When selenium at the carbon position in 4H-SiC (P6₃mc) (4H, hexagonal carbon site, +2 charge state, defect density 1e20 cm⁻³, electron-phonon scattering neglected) is calculated with r2SCAN + T-matrix and Boltzmann transport (remark: this method missed its lab check on dopants that give free carriers; the defect's scattering is probably a little low), the mode-averaged phonon-defect scattering rate at ν = 2 THz is 0.57 ns⁻¹, the mode-averaged phonon-defect scattering rate at ν = 3 THz is 4.2 ns⁻¹, the mode-averaged phonon-defect scattering rate at ν = 4 THz is 29 ns⁻¹, the mode-averaged phonon-defect scattering rate at ν = 6 THz is 300 ns⁻¹, the mode-averaged phonon-defect scattering rate at ν = 8 THz is 96 ns⁻¹ and the mode-averaged phonon-defect scattering rate at ν = 12 THz is 100 ns⁻¹.